Calculated properties

## ZrNbNO₃ (space group P2₁, no. 4), (100) surface, 10.0 Å film
DFT (r2SCAN) results
electron affinity: 4.26 eV